DFT-PBE predicts that zirconium nitride iodide (#59) has a formation energy per atom of -1.42 eV per atom.

GW (G₀W₀@r²SCAN) predicts that palmierite-type Nb₂Ba₃O₈ (start: r²SCAN) has a theoretical VBM–CBM gap of 6.63 eV.

DFT-r2SCAN gives FeSc₃C₄ (#71) a density of 4.42 g/cm^3, a formation energy ΔEcp relative to the most competing phases of -17 meV/atom, an atomisation energy per atom of 6.40 eV per atom and a Fermi-level density of states of 0.25 per eV per atom.

DFT-r2SCAN gives RhGdAs (#109) a formation energy per atom of -1.19 eV per atom.